Mn$_{11}$Pd$_{21}$ (P4/mmm) by r²SCAN => bulk modulus K 152 GPa